{"compound": "Mn4FePtNi4", "space_group": "P4/m, tetragonal", "method": "r2SCAN", "remark": "without LO-TO splitting", "highest Γ-point phonon frequency [cm-1]": 287}
{"compound": "Ba2PtAs2", "space_group": "C2/m, monoclinic", "method": "PET-OMat-S (machine-learned potential)", "remark": "without LO-TO splitting", "highest Γ-point phonon frequency [cm-1]": 191}
{"compound": "Ni2As", "space_group": "Fm-3m, cubic", "method": "PBEsol", "remark": "without LO-TO splitting", "highest Γ-point phonon frequency [cm-1]": 270}
{"compound": "TiRh6Al5", "space_group": "Cmmm, orthorhombic", "method": "PBEsol", "remark": "without LO-TO splitting", "highest Γ-point phonon frequency [cm-1]": 390}
{"compound": "Pb2CdSeTe2", "space_group": "C2/m, monoclinic", "method": "PET-OMat-S (machine-learned potential)", "remark": "without LO-TO splitting", "highest Γ-point phonon frequency [cm-1]": 152}
{"compound": "HfNb2VN4", "space_group": "P3m1, trigonal", "method": "PET-OMat-S (machine-learned potential)", "remark": "without LO-TO splitting", "highest Γ-point phonon frequency [cm-1]": 651}
{"compound": "Hf2CoSi2", "space_group": "C2/m", "method": "PET-OMat-S (machine-learned potential)", "remark": "without LO-TO splitting", "highest Γ-point phonon frequency [cm-1]": 421}
{"compound": "V2FePt3", "space_group": "Cmmm", "method": "PET-OMat-S (machine-learned potential)", "remark": "not the ground state; without LO-TO splitting", "highest Γ-point phonon frequency [cm-1]": 226}
{"compound": "InAl2B2As5", "space_group": "R3m", "method": "PET-OMAD-S+D3(BJ) (machine-learned potential)", "remark": "without LO-TO splitting", "highest Γ-point phonon frequency [cm-1]": 634}
{"compound": "BaAlSiF", "space_group": "P4/nmm, tetragonal", "method": "SevenNet-l3i5 (machine-learned potential)", "remark": "without LO-TO splitting", "highest Γ-point phonon frequency [cm-1]": 309}
{"compound": "Ba2Ag2Sn", "space_group": "C2/c, monoclinic", "method": "PET-MAD-S 1.6 (machine-learned potential)", "remark": "without LO-TO splitting", "highest Γ-point phonon frequency [cm-1]": 115}
{"compound": "ordered Mg0.25Hg0.75S0.75Se0.25", "space_group": "R3m, rhombohedral", "method": "PET-MAD-S 1.6 (machine-learned potential)", "remark": "without LO-TO splitting", "highest Γ-point phonon frequency [cm-1]": 349}
{"compound": "CaAg2TeSe4", "space_group": "Imma", "method": "PET-OMAD-S (machine-learned potential)", "remark": "without LO-TO splitting", "highest Γ-point phonon frequency [cm-1]": 218}
{"compound": "Hf2ZrCoCu2Al3", "space_group": "Amm2, orthorhombic", "method": "PET-OMat-S (machine-learned potential)", "remark": "without LO-TO splitting", "highest Γ-point phonon frequency [cm-1]": 356}
{"compound": "YFe2GeP", "space_group": "I4mm, tetragonal", "method": "r2SCAN", "remark": "without LO-TO splitting", "highest Γ-point phonon frequency [cm-1]": 421}
{"compound": "Y6Rh5Pd", "space_group": "Cmmm, orthorhombic", "method": "PET-OMat-S (machine-learned potential)", "remark": "without LO-TO splitting", "highest Γ-point phonon frequency [cm-1]": 212}